We ran PBEsol on P substituting for S in Cu2ZnSnSSe3 [P1] (1 in 4) and found that its ΔE_sub is 1.0 eV. When Y2STeSe [Cm] is calculated with LDA (remark: doubtful: it includes the strain energy of another functional's geometry), the ΔEf is -1.8 eV per atom. When Al1 C2 P1 V4 (11-20) [P-6m2] (7.4 Å thin film) is calculated with SevenNet-l3i5 (machine-learned potential), the surface energy is 2.5 J m-2. When the point defect P_N (site 5 of 8) in In3 N8 Sc4 Y1 [Pm] (on 1 of 16 sublattice sites) is calculated with optB88-vdW (remark: doubtful: it includes the strain energy of another functional's geometry), the ΔE_sub is 2.8 eV. We ran PBEsol on the point defect Sb_Pb in La5 Pb3 S1 [P63/mcm] (on 1 of 12 sublattice sites) and found that its ΔE_sub is -1.1 eV. We ran PBEsol on Nb substituting for W (next to 8 W) in TaW3 [P4/mmm] (1 in 24) and found that its N(E) within ~0.4 eV of EF is 0.417 states/eV per atom. When As1 Ni5 Zn2 [I4/mmm] is calculated with PET-OMat-S (machine-learned potential), the GH is 60.17 GPa, the Young's modulus E in the Hill approximation is 160.6 GPa, the second-order elastic constant C11 is 218.6 GPa, the second-order elastic constant C12 is 123.1 GPa, the second-order elastic constant C13 is 140.4 GPa and the second-order elastic constant C33 is 214.1 GPa. When the point defect Ga_Zn in ordered CaMg0.5Zn0.5Bi2 [C2] (on 1 of 4 sublattice sites) is calculated with PET-MAD-S 1.6 (machine-learned potential), the ΔE_sub is 0.4 eV. We ran PBEsol on the point defect Se_As (site 2 of 4) in As4 In6 N1 P1 [Pm] (on 1 of 8 sublattice sites) and found that its ΔE_sub is -0.5 eV. When the point defect N_C⁰ in C2 Cu1 N1 Zr4 [R-3m] (supercell of 32 atoms) is calculated with r2SCAN (remark: doubtful: the cells may differ in a second way, such as a distortion that only some of them made, so their differences needn't come from the stated change), the N(E) within ~0.4 eV of EF is 0.439 states/eV per atom. We ran HSE12 on Ni1 Rh1 V6 [Pm-3] and found that its calculated bandgap energy is 0.0 eV. When a (110)-oriented film of Bi1 Mn1 O4 (film thickness ~8 Å, plane indexed on the ordered lattice) is calculated with PBEsol, the largest atomic spin magnetic moment is 2.071 μB. When the (10-11) surface of BaCaBiBr [R-3m] (4.5 Å film) is calculated with r2SCAN, the surface energy is 0.4 J m-2. We ran PBEsol on SrCaMg2Co2Ga4 [P4/mmm] and found that its average volume per atom is 20 Å³ per atom. We ran PBEsol on the point defect W_Ti⁰ in Al1 Mo4 Ti1 W2 [R-3m] (supercell of 32 atoms) and found that its N(E) within ~0.4 eV of EF is 0.755 states/eV per atom. We ran r2SCAN on the point defect Nb_Au in A15 Ta3Au (dopant: Nb, 12.5%) and found that its lattice parameter a is 5.217 angstrom, its mean dopant–neighbour distance over the 12 closest atoms is 2.894 angstrom and its volume change per atom is 0.480 %. When Cl1 Er1 O3 Se1 (0 1 0) [Pnma] (6.9 Å thin film) is calculated with PBEsol, the ionization potential (IP) is 7.0 eV. We ran AM05 on the point defect P_O (site 4 of 4) in Ba3 O7 Sr4 [Immm] (on 1 of 14 sublattice sites) (remark: doubtful: it includes the strain energy of another functional's geometry) and found that its ΔE_sub is 5.5 eV. When Ir4 Zn5 [I4/mmm] is calculated with PET-OMat-S (machine-learned potential), the second-order elastic constant C44 is 91.75 GPa, the Poisson's ratio from the Hill-averaged bulk and shear moduli is 0.322, the polycrystalline longitudinal sound velocity is 4.395 km s⁻¹, the S-wave velocity of the polycrystalline material is 2.252 km s⁻¹ and the elastic Debye temperature θD is 310.4 K. We ran r2SCAN+D4 on the (001) surface of Al [P4132] (10.4 Å film) and found that its surface energy is 1.1 J m-2. In the lab, Al (Fm-3m) shows a mean surface energy of 1.14 J/m² (at 23-32% of melting temperature, possibly oxidized surface, void annealing). We ran r2SCAN on the point defect In_Sn in Ir1 Sn2 [Fm-3m] (on 1 of 16 sublattice sites) and found that its lattice parameter a is 6.363 angstrom, its mean dopant–neighbour distance over the 4 closest atoms is 2.795 angstrom and its volume change per atom is 0.068 %. When the point defect As_P (site 4 of 7) in Al6 B1 P7 [R3m] (on 1 of 21 sublattice sites) is calculated with SevenNet-0+D3(BJ) (machine-learned potential), the ΔE_sub is 0.4 eV. When Y3Zn2Ga [P4/mmm] is calculated with HSE06, the N(E) within ~0.4 eV of EF is 0.575 states/eV per atom. When Mo1 N4 Ta3 (1 1 0) [P2/m] (12.5 Å thin film) is calculated with HISS, the N(E) within ~0.2 eV of EF is 0.280 states/eV per atom. We ran PBEsol on Sc6Sn2Si [P31m] and found that its lattice parameter a is 7.659 angstrom and its c lattice constant is 3.855 angstrom. We ran r2SCAN on As4 Fe1 Mn8 Ni3 [P-43m] (remark: doubtful: it includes the strain energy of another functional's geometry) and found that its formation energy referenced to the F-43m phases of Mn2FeAs and Mn2NiAs is -0.131 meV/atom. We ran HISS on Pd1 Si2 Zr2 (1 0 0) [Immm] (7.6 Å thin film) (remark: doubtful: it includes the strain energy of another functional's geometry) and found that its surface energy is 2.3 J m-2. When Al3 Ir2 Mn1 (1 0 1) [P4/mmm] (11.2 Å thin film) is calculated with mBEEF (remark: doubtful: it includes the strain energy of another functional's geometry), the surface energy is 2.5 J m-2. We ran r2SCAN on the point defect Sb_Pd⁰ (site 4 of 5) in Cu1 Pd12 Sb3 [P4/mmm] (supercell of 32 atoms) and found that its N(E) within ~0.4 eV of EF is 0.453 states/eV per atom. We ran LDA on ordered In0.6Ga0.4Te (1 1 0) [I4/mmm] (6.1 Å thin film) (remark: doubtful: it includes the strain energy of another functional's geometry) and found that its surface energy is 0.3 J m-2. When Ag7 Au4 Sb1 (1 0 0) [C2/m] (13.0 Å thin film) is calculated with PET-OMAD-S (machine-learned potential), the surface energy is 1.1 J m-2. When a two-dimensional structure of Ni1 Te1 [R3m] (1L) is calculated with mBEEF (remark: doubtful), the work function Φ is 5.0 eV.